Calculated properties

SiO2(101) (α-cristobalite, 4.9 single silanols per nm² as prepared) after adsorption of HCl to a coverage of 0.6 per nm², 1.63 nm² supercell by r2SCAN+rVV10 -> mean net Bader charge before modification, lifted surface O atoms bonded to 1 added H atoms -1.46 e, average Bader charge after modification on lifted surface O bonded to 1 added H -1.19 e
surface-aminated monoclinic HfO2(001) with 3.8 × 10¹⁴ bridging NH2/cm² and 3.8 × 10¹⁴ bridging OH/cm², after adsorption of 7.6 × 10¹⁴ HCl/cm², 1.05 nm² supercell by r2SCAN+rVV10 (remark: a rebuilt layer, which a real surface needn't reach; the starting surface has a lower form) -> mean net Bader charge before modification, lifted surface N atoms bonded to 2 added H atoms -1.33 e, average Bader charge after modification on lifted surface N bonded to 2 added H -1.13 e
HBr/wz-ZnO(10-10) adsorption system (8.9 molecules nm⁻², initially bare surface), 1.34 nm² supercell by r2SCAN+rVV10 (remark: a rebuilt layer, which a real surface needn't reach) -> pre-modification mean Bader charge of surface Zn that becomes bonded to 1 added Br 1.24 e, mean atoms-in-molecules (AIM) Bader charge after the modification for surface Zn having 1 added Br in its coordination shell 1.25 e, initial mean bond distance to back-bonded O neighbors, intact bonds, for surface Zn that takes up 1 added Br 1.888 Å, ⟨d(Zn–O)⟩ of the intact back bonds after modification for surface Zn bonded to 1 of the added Br atoms 2.009 Å
a rearranged form of amorphous Si3N4 with NH2 and NH, after adsorbing 0.9 HCl per nm², 1.16 nm² cell by r2SCAN+rVV10 (remark: a rebuilt layer, which a real surface needn't reach; one patch of a glass that a learned potential made) -> pre-modification mean Bader charge of surface N that becomes bonded to 1 added H -1.98 e, mean atoms-in-molecules (AIM) Bader charge after the modification for surface N having 1 added H in its coordination shell -1.54 e, initial mean bond distance to back-bonded Si neighbors, intact bonds, for surface N that takes up 1 added H 1.741 Å, ⟨d(N–Si)⟩ of the intact back bonds after modification for surface N bonded to 1 of the added H atoms 1.745 Å